First-principles data

Calculations on EuTa$_{7}$O$_{19}$ [P$\bar{6}$c2] with r2SCAN yield a formation energy of -3.15 eV per atom. With r2SCAN, we obtain for BaCd4Al12Te3Se6S12 [Fmm2] a formation energy of -1.07 eV per atom.